DFT results

Compound	Space group	Case	Method	Calculated smallest direct gap [eV]
Zr3Pb2CaO9	No. 38	+2% uniaxial strain along [010]	PBE0@PBE	5.217